First-principles data

AlMeCl2 adsorbed on bare monoclinic HfO2(-111), undissociated, 0.76 molecules/nm² / r2SCAN+rVV10 / shortest bond length between an Cl atom of the adsorbate and an Hf atom of the surface: 2.72 angstrom / shortest bond length between an Al atom of the adsorbate and an O atom of the surface: 1.75 angstrom / largest Al-Cl bond length change upon adsorption: 0.157 angstrom / largest Al-C bond length change upon adsorption: 0.008 angstrom / largest C-H bond length change upon adsorption: 0.004 angstrom